compound; symmetry; system; functional; integrated spin density summed over all Hf sites [electrons]; integrated spin density summed over all Mn sites [electrons]; integrated spin density summed over all O sites [electrons]
monoclinic HfO2; P21/c; Mn on Hf's site, charge -2, spin 5/2, about C1 symmetry; r2SCAN on HSE06 geometries; 0.05; 4.61; 0.34